Within rev-vdW-DF2, C₂H₅ on the Ru(0001) surface at a cod precoverage of 1.3 molecules nm⁻² (1.59 nm² cell, cod: 1,5-cyclooctadiene) is found to have a shortest C–Ru bond length between adsorbate and surface of 2.17 Å, a shortest H–Ru bond length between adsorbate and surface of 1.95 Å, a maximum C-H bond length within the adsorbate of 1.16 Å and a C–C bond distance in the adsorbate of 1.53 Å.
Within rev-vdW-DF2, CHCC on Al/Ru-terminated RuAl(110) is found to have a shortest C–Ru bond length between adsorbate and surface of 1.95 Å, a shortest C–Al bond length between adsorbate and surface of 2.10 Å, a longest carbon-carbon bond length in the adsorbate of 1.41 Å and an intramolecular C–H bond length of the adsorbed species of 1.10 Å.